Computed values

AlN with dual cation substitution by Ca (12.5%) and Ge (12.5%) in the layered-hexagonal (h-BN-type) phase, layers held planar, zero external stress, random alloy modelled by one Al₃₆Ca₆Ge₆N₄₈ SQS by r²SCAN (remark: not checked against measurements) => energy relative to the wurtzite phase 281.3 meV per formula unit
rock salt GaN with In on 8.33% of the cation sites, stress-free, one quasi-random Ga44In4N48 cell by r²SCAN+rVV10 (remark: this method missed its lab check) => energy relative to the wurtzite phase 857.2 meV per formula unit
GaN with dual cation substitution by Zn (4.17%) and Ti (4.17%) in the layered-hexagonal (h-BN-type) phase, layers held planar, zero external stress, random alloy modelled by one Ga₄₄Zn₂Ti₂N₄₈ SQS by r²SCAN (remark: not checked against measurements) => energy relative to the wurtzite phase 442.2 meV per formula unit
zinc blende AlN with Ca on 8.33% of the cation sites and Si on 8.33% of the cation sites, stress-free, one quasi-random Al40Ca4Si4N48 cell by LDA (remark: not checked against measurements) => energy relative to the wurtzite phase 27.1 meV per formula unit
zinc blende AlN with Mg on 16.7% of the cation sites and Ta on 8.33% of the cation sites, stress-free, one quasi-random Al36Mg8Ta4N48 cell by r²SCAN+rVV10 (remark: not checked against measurements) => energy relative to the wurtzite phase 120.8 meV per formula unit
layered hexagonal (held flat) AlN with La on 8.33% of the cation sites, with the dopants filling adjacent basal planes in turn, stress-free, Al44La4N48 cell by r²SCAN+rVV10 (remark: not checked against measurements) => energy relative to the wurtzite phase 307.9 meV per formula unit
zinc blende AlN doped with 4.17% Cr on the cation sites, zero external stress, random alloy modelled by one Al₄₆Cr₂N₄₈ SQS by r²SCAN (remark: not checked against measurements) => energy relative to the wurtzite phase 49.6 meV per formula unit
NaCl-type Al₀.₆₇Sc₀.₃₃N with calcium substituting for 8.33% of the cations and oxygen for 8.33% of the anions, zero external stress, random alloy modelled by one Al₂₈Sc₁₆Ca₄N₄₄O₄ SQS by HSE06 on r²SCAN+rVV10 geometries (remark: the same calculation in r2SCAN+rVV10 missed its lab check) => energy relative to the wurtzite phase 146.4 meV per formula unit
zinc blende AlN doped with 16.7% Cr on the cation sites, zero external stress, random alloy modelled by one Al₄₀Cr₈N₄₈ SQS by HSE06 on r²SCAN+rVV10 geometries (remark: not checked against measurements) => energy relative to the wurtzite phase 47.5 meV per formula unit
GaN in the flat-layer P6_3/mmc-type hexagonal structure (planarity imposed), 20.8% of cation sites occupied by B, zero external stress, random alloy modelled by one Ga₃₈B₁₀N₄₈ SQS by r²SCAN (remark: not checked against measurements) => energy relative to the wurtzite phase 387.8 meV per formula unit
ZnO in the flat-layer P6_3/mmc-type hexagonal structure (planarity imposed), 33.3% of cation sites occupied by Cd, zero external stress, random alloy modelled by one Zn₃₂Cd₁₆O₄₈ SQS by HSE06 on r²SCAN+rVV10 geometries (remark: not checked against measurements) => energy relative to the wurtzite phase 113.9 meV per formula unit
rs-Al₀.₇₅Sc₀.₂₅N with 50 cation% Ga, zero external stress, random alloy modelled by one Ga₂₄Sc₁₂Al₁₂N₄₈ SQS by GGA-PBEsol (remark: the same calculation in r2SCAN+rVV10 missed its lab check) => energy relative to the wurtzite phase 336.4 meV per formula unit
layered hexagonal AlN with Ge donors on 12.5% of the cation sublattice and compensating metal-site vacancies on 4.17% of it, flat layers imposed, zero external stress, random alloy modelled by one Al₄₀Ge₆N₄₈ SQS by r²SCAN+rVV10 (remark: not checked against measurements) => energy relative to the wurtzite phase 226.4 meV per formula unit
zinc-blende-type AlN alloyed with Ca and Hf at cation fractions of 12.5% and 12.5%, respectively, zero external stress, random alloy modelled by one Al₃₆Ca₆Hf₆N₄₈ SQS by GGA-PBEsol (remark: not checked against measurements) => energy relative to the wurtzite phase 69.4 meV per formula unit
rock salt-type AlN:Mg,Ti (12.5% Mg, 12.5% Ti, relative to all cations), zero external stress, random alloy modelled by one Al₃₆Mg₆Ti₆N₄₈ SQS by r²SCAN (remark: the same calculation in r2SCAN+rVV10 missed its lab check) => energy relative to the wurtzite phase 176.5 meV per formula unit
rs-Al₀.₈₃Sc₀.₁₇N with 8.33 cation% Gd, zero external stress, random alloy modelled by one Al₃₆Sc₈Gd₄N₄₈ SQS by r²SCAN+rVV10 (remark: this method missed its lab check) => energy relative to the wurtzite phase 266.0 meV per formula unit
zinc blende GaN doped with 41.7% Sc on the cation sites, zero external stress, random alloy modelled by one Ga₂₈Sc₂₀N₄₈ SQS by LDA (remark: not checked against measurements) => energy relative to the wurtzite phase 69.7 meV per formula unit
AlN with dual cation substitution by Zn (6.25%) and W (2.08%) in the layered-hexagonal (h-BN-type) phase, layers held planar, zero external stress, random alloy modelled by one Al₄₄Zn₃WN₄₈ SQS by LDA (remark: not checked against measurements) => energy relative to the wurtzite phase 170.5 meV per formula unit
zinc blende AlN doped with 16.7% Er on the cation sites, zero external stress, random alloy modelled by one Al₄₀Er₈N₄₈ SQS by r²SCAN (remark: not checked against measurements) => energy relative to the wurtzite phase 78.4 meV per formula unit
AlN with dual cation substitution by Zn (8.33%) and Ti (8.33%) in the layered-hexagonal (h-BN-type) phase, layers held planar, zero external stress, random alloy modelled by one Al₄₀Zn₄Ti₄N₄₈ SQS by HSE06 on r²SCAN+rVV10 geometries (remark: not checked against measurements) => energy relative to the wurtzite phase 173.9 meV per formula unit
GaN with dual cation substitution by Mg (25%) and Hf (25%) in the layered-hexagonal (h-BN-type) phase, layers held planar, zero external stress, random alloy modelled by one Ga₂₄Mg₁₂Hf₁₂N₄₈ SQS by GGA-PBEsol (remark: not checked against measurements) => energy relative to the wurtzite phase 102.2 meV per formula unit
Al₀.₆₇Sc₀.₃₃N in the flat-layer P6_3/mmc-type hexagonal structure (planarity imposed), 16.7% of cation sites occupied by Gd, zero external stress, random alloy modelled by one Al₂₄Sc₁₆Gd₈N₄₈ SQS by GGA-PBEsol (remark: not checked against measurements) => energy relative to the wurtzite phase 79.4 meV per formula unit
zinc blende Al0.75Sc0.25N with P on 8.33% of the anion sites, stress-free, one quasi-random Al36Sc12P4N44 cell by GGA-PBEsol (remark: not checked against measurements) => energy relative to the wurtzite phase 104.2 meV per formula unit
layered hexagonal (held flat) GaN with Zn on 4.17% of the cation sites and O on 4.17% of the anion sites, stress-free, one quasi-random Ga46Zn2N46O2 cell by GGA-PBEsol (remark: not checked against measurements) => energy relative to the wurtzite phase 442.3 meV per formula unit
zinc blende AlN with Ca on 12.5% of the cation sites and Zr on 12.5% of the cation sites, stress-free, one quasi-random Al36Ca6Zr6N48 cell by GGA-PBEsol (remark: not checked against measurements) => energy relative to the wurtzite phase 72.7 meV per formula unit
zinc blende GaN doped with Zr on 18.8% of cation sites, charge-compensated by cation vacancies on 6.25% of cation sites, zero external stress, random alloy modelled by one Ga₃₆Zr₉N₄₈ SQS by r²SCAN+rVV10 (remark: not checked against measurements) => energy relative to the wurtzite phase 44.4 meV per formula unit
AlN with dual cation substitution by Zn (33.3%) and V (16.7%) in the layered-hexagonal (h-BN-type) phase, layers held planar, zero external stress, random alloy modelled by one Al₂₄Zn₁₆V₈N₄₈ SQS by r²SCAN+rVV10 (remark: not checked against measurements) => energy relative to the wurtzite phase 178.4 meV per formula unit
zinc-blende-type GaN alloyed with Zn and Zr at cation fractions of 8.33% and 8.33%, respectively, zero external stress, random alloy modelled by one Ga₄₀Zn₄Zr₄N₄₈ SQS by GGA-PBEsol (remark: not checked against measurements) => energy relative to the wurtzite phase 7.3 meV per formula unit
zinc blende AlN with Cr on 41.7% of the cation sites, stress-free, one quasi-random Al28Cr20N48 cell by LDA (remark: not checked against measurements; an electronic state is unsure; a structure has almost no gap, so the k-mesh may be too coarse) => energy relative to the wurtzite phase -28.8 meV per formula unit
layered hexagonal GaN (constrained planar) with 16.7% of the cations replaced by Sc in complete columns along the c axis, no external stress, supercell composition Ga₄₀Sc₈N₄₈ by r²SCAN+rVV10 (remark: not checked against measurements) => energy relative to the wurtzite phase 344.0 meV per formula unit
rock salt-type ZnO:Na,Sc (4.17% Na, 4.17% Sc, relative to all cations), zero external stress, random alloy modelled by one Zn₄₄Na₂Sc₂O₄₈ SQS by HSE06 on r²SCAN+rVV10 geometries (remark: the same calculation in r2SCAN+rVV10 missed its lab check) => energy relative to the wurtzite phase 204.0 meV per formula unit
rock salt GaN with Si on 6.25% of the cation sites and compensating vacancies on 2.08% of the cation sites, stress-free, one quasi-random Ga44Si3N48 cell by HSE06 on r²SCAN+rVV10 geometries (remark: the same calculation in r2SCAN+rVV10 missed its lab check) => energy relative to the wurtzite phase 891.3 meV per formula unit